cubic yttria (Ia3̄, cubic), Hf substituting for Y next to H in an interstitial position, charge -1, spin 1/2, on the Y site with 6 O at a mean 2.28 Å, about C1 symmetry, nucleus: Y with 6 O at 2.24 to 2.39 Å, 3.81 Å from the atom with the most spin by HSE06 hybrid DFT -> N↑ − N↓ in the atom's Voronoi cell 0.131 electrons, s-orbital spin population in the atom's PAW sphere 0.005 electrons, integrated p spin density inside the atomic PAW sphere 0.020 electrons, d-projected spin magnetization within the atom's PAW sphere 0.060 electrons, Nf↑ − Nf↓ in the atom's PAW sphere 0.004 electrons
reaction Ni(CH3N(CH3)CH2CHN(CH3)CH3)* → Ni* + CH3N(CH3)CH2CHN(CH3)CH3* on Ni/Si-terminated NiSi(010) (axes b < a < c) by RPBE//rev-vdW-DF2 -> activation energy from the adsorbed reactant 0.59 eV
triclinic ordered GeSe₀.₂₅S₀.₇₅ (P1̄, triclinic), Si substituting for Se, ordered phase of the alloy by r2SCAN+rVV10 -> number of singly occupied orbitals in the +4 charge state 0.0, number of singly occupied orbitals in the +2 charge state 0.0, number of singly occupied orbitals in the +1 charge state 1, number of singly occupied orbitals in the 0 charge state 0.0, number of singly occupied orbitals in the -2 charge state 0.0, Si local moment for q = +1 (PAW sphere) 0.05 Bohr magnetons
rocksalt magnesium oxide, Au substituting for Mg, charge +1, spin 1, about Oh symmetry, nucleus: Mg with 6 O at 2.07 to 2.14 Å, 3.02 Å from the atom with the most spin, mean of 12 alike by DD-PBE0 on HSE06 geometries -> ²⁵Mg quadrupolar coupling constant CQ 1.74 MHz, N↑ − N↓ in the atom's Voronoi cell -0.004 electrons
reaction 5 TiCpCl3(g) + 7 SiH3CH3(g) → Ti5Si3(s) + 5 CpH(g) + 7/2 C2H4(g) + 4 SiH3Cl(g) + 11 HCl(g) by ωB97M(2) with measured sublimation enthalpies and rev-vdW-DF2's formation energy of the solid (remark: the same calculation in ωB97M-V missed its lab check) -> ΔH_298K for the reaction 19.01 eV
paratellurite (tellurium dioxide), Ca substituting for Te by G₀W₀@r2SCAN + r2SCAN relaxation energies (remark: the host's gap may be too narrow; the carriers probably lie mostly on the host's atoms; not converged with the cell's size; not checked against measurements) -> (0/−2) charge transition level above the VBM 1.38 eV
gaseous V(SiMe3)Cl3, name: trichloro(trimethylsilyl)vanadium by r2SCAN-D4//ωB97X-D3(BJ) (remark: not checked against measurements) -> ionization energy without geometry relaxation 7.91 eV, adiabatic IP (cation undergoes rearrangement) 6.75 eV, electron affinity at the fixed neutral geometry 2.28 eV, adiabatic electron affinity (AEA) 2.91 eV, anion vertical detachment energy 3.25 eV
Ir(CH₂CHCH₂)₃* + O* → Ir(CH₂CHCH₂)₂(CH₂CHCH)* + OH* on Ir(100) by optB88-vdW//rev-vdW-DF2 (remark: this method puts whole depositions too far uphill) -> reaction energy with each species adsorbed separately -3.67 eV
cubic indium phosphide (F4̄3m, cubic), N substituting for P next to a P antisite on the In site, charge 0, C3v symmetry, local vibrational mode: the highest of 7 found about its light atoms, 2-fold degenerate by PBEsol at r2SCAN's lattice (remark: further local modes may be missing) -> harmonic vibrational frequency (64-site supercell, single k-point) 541 cm⁻¹
W2C (P-31m), La migration by the vacancy mechanism, on W's site, paired with a vacancy of W by PBEsol on r2SCAN geometries (remark: the same calculation in r2SCAN missed its lab check) -> activation energy for diffusion with a frozen-in vacancy concentration 2.12 eV
α-aluminum oxide (R3̄c, rhombohedral), Ta substituting for Al, charge -1, spin 3/2, about C3 symmetry, nucleus: Al with 6 O at 1.84 to 2.01 Å, 3.51 Å from the atom with the most spin, mean of 3 alike by r2SCAN on HSE06 geometries -> e²qQ/h of ²⁷Al -6.64 MHz, N↑ − N↓ in the atom's Voronoi cell 0.005 electrons
(100) surface of Si₀.₅Ge₀.₅ with each dimer capped by OH at silicon and H at germanium, the groups alternating sides along the row, surface Ge atom (bonded to H, Si and Ge, and to Ru of the adsorbate; 1.4 Å below the adsorbate-free surface's top heavy atom) beside reacted RuO4 (split into O2Ru (on Ge and Si), O (on Si) and O (on Ge and Si)), 0.82 nm⁻² coverage by r2SCAN on r2SCAN+rVV10 geometries (remark: one random arrangement of the alloy; other products may be lower) -> ground-state QTAIM charge of Ge 0.25 e, final-state Bader charge of Ge, including the core-hole charge -0.12 e
4H-silicon carbide, Ga substituting for Si next to a C self-interstitial, 4H polytype, charge 0, spin 1/2, on the quasi-cubic site of Si, about Cs symmetry, nucleus: Ga with 5 C at 1.96 to 2.21 Å, part of the defect, 2.2 Å from the atom with the most spin by HSE06 hybrid DFT -> e²qQ/h for ⁶⁹Ga 66.8 MHz, nuclear quadrupole coupling asymmetry η 0.03, N↑ − N↓ in the atom's Voronoi cell -0.001 electrons, s-orbital spin population in the atom's PAW sphere -0.001 electrons, integrated p spin density inside the atomic PAW sphere -0.003 electrons
O loss from WOCl₄* to give WCl₄* and O* on the Si-terminated (112) facet of tetragonal-phase WSi₂ already carrying 7.2 H adatoms per nm², periodic surface cell of 1.24 square nanometres by harmonic transition-state theory on rev-vdW-DF2 (remark: this method missed its lab check on clean surfaces' barriers; the layer rearranges into a higher form than its reference, and a lower one may exist; DFT didn't follow the whole path; may be too fast, as any rise to the separated fragments isn't counted) -> decadic logarithm of the forward rate coefficient in s⁻¹ at 200 °C -2.8, decadic logarithm of the forward rate coefficient in s⁻¹ at 300 °C 0.0, decadic logarithm of the forward rate coefficient in s⁻¹ at 400 °C 2.0
hydroxylated monoclinic HfO₂(1̄11) surface (2.3 terminal OH/nm², 2.3 bridging OH/nm²), C atom (in C6H18N3Zr; bonded to 3 H and N; one of 6 alike) of reacted Zr(NMe2)4 (split into C6H18N3Zr (on Hf and O) and C2H7N (with H from the slab, with no bond to the surface)), 0.76 nm⁻² coverage by PBEsol ΔSCF on r2SCAN+rVV10 geometries (remark: not checked against measurements; other products may be lower) -> C 1s core-level binding-energy shift relative to C bonded to 3 H and N in gaseous Zr(NMe2)4, averaged over 8 such atoms -0.17 eV
amorphous In-Ga-Zn oxide (In:Ga:Zn = 3:2:1), In atom (bonded to 6 O at 2.12 to 2.49 Å) (the lower in coupling of 2 such), defect-free, quenched sample 3 by r2SCAN with semicore states (remark: such values missed their lab check, which had only other elements; a learned potential made the glass) -> ¹¹⁵In quadrupolar coupling constant C_Q -270 MHz
amorphous Ga-Zn oxide (Ga:Zn = 1:1), O atom (bonded to 2 Ga and 2 Zn; 3.00 Å from the defect) at an O vacancy holding one H (charge +1; as H on metal; the missing O was bonded to 1 Ga and 2 Zn; nearest metals Zn at 2.0 Å, Ga at 2.1 Å, Zn at 2.3 Å, Ga at 2.9 Å and Ga at 3.2 Å) by LAK on r2SCAN geometries (remark: such values missed their lab check; a learned potential made the glass) -> nuclear quadrupole coupling constant C_Q of ¹⁷O -3.62 MHz
the aqueous reaction H2O2 + Si(OH)3(OSi(OH)2(NHSiH3)) → SiH3(NH2) + Si(OH)2(OOH)(OSi(OH)3), undissociated molecules at 1 mol/L in pure water, no explicit solvent by DLPNO-CCSD(T)/CBS//B3LYP-D4 plus ωB97M-V/SMD solvation (remark: checked against only a few measurements) -> Gibbs free energy of reaction at 25 °C -12.7 kJ mol⁻¹
additional iridium atom in the amorphous Y₂O₃ matrix, total cell charge +3, mean over cells of the lowest-energy site by r2SCAN meta-GGA (remark: a learned potential made the glass) -> Ir Bader charge 1.19 e, net magnetic moment (spin) 1 Bohr magnetons
hydrogen-passivated Si(100)-2×1 surface with a single H on every dimer atom, C atom (in C6H14O3V; bonded to H, O and 2 C; one of 2 alike) of the adsorbed product of the step Si-H* + VO(OiPr)3 → Si-VO(OiPr)2* + iPrOH, 0.85 nm⁻² coverage by HSE06 ΔSCF on r2SCAN+rVV10 geometries (remark: not checked against measurements; the product may have lower forms) -> core-level C 1s binding-energy shift (relative to C bonded to H, O and 2 C in gaseous VO(OiPr)3) -0.77 eV
hydroxylated rutile SnO₂(110) with 4.7 terminal and 4.7 bridging OH per nm², surface O atom (bonded to 2 Sn, and to Zn of the adsorbate; 0.7 Å below the adsorbate-free surface's top heavy atom; one of 2 alike) beside the adsorbed product of the step O-H* + O-ZnEt* → (O)2Zn* + C2H6 (earlier: ZnEt2 binds at O-H and loses Et as C2H6), 0.78 nm⁻² coverage by r2SCAN ΔSCF on r2SCAN+rVV10 geometries (remark: its lab check passed, but had no case like this; the product may have lower forms) -> O 1s core-level binding energy (CLBE, from the surface's pre-adsorption vacuum level, aligned to one measured peak) 535.44 eV, O 1s relative binding energy (substrate line set to zero) -0.56 eV, initial-state component of the O 1s binding energy shift with respect to the substrate line -0.59 eV, final-state contribution to the O 1s core-level shift relative to the substrate peak 0.03 eV
hexagonal tantalum disilicide (TaSi₂) (P6₂22, hexagonal), Cr substituting for Si, rich limits from the elemental reference phases or the onset of spontaneous vacancy formation, neglecting secondary compound phases by optB86b-vdW on r2SCAN geometries (remark: not checked against measurements) -> dissolution energy of Cr from bulk Cr (Ta-rich) 1.05 eV, dissolution energy of Cr from bulk Cr (Si-rich) 1.73 eV
loss of the CH₃C(O)CHC(CH₂)O ligand from Ni(CH₃C(O)CHC(CH₂)O)* to give Ni* + CH₃C(O)CHC(CH₂)O* on the Al termination of NiAl(100) by optB88-vdW//rev-vdW-DF2 (remark: the same calculation in rev-vdW-DF2 missed its lab check) -> activation energy from the adsorbed reactant 0.85 eV
Si–N bond cleavage in the silicon nitride cluster model Si(NH₂)F₂-N(SiH₃)₂ by HF with H₃PO₄ in aqueous solution, with 3 extra water molecules treated explicitly, 1 mol L⁻¹ preassembled etchant, via an associative pathway by ωB97M-V/SMD//B3LYP-D4 (remark: this method missed its lab check; a structure keeps a stray imaginary mode) -> electronic energy of the second intermediate (adduct) relative to the isolated reactants -121.5 kJ mol⁻¹